At the r2SCAN meta-GGA level, CaNiIn6 in P4/mmm shows a worst-axis resistivity scaling figure of merit ρ_0 × λ of 19.0 ×10⁻¹⁶ Ω m².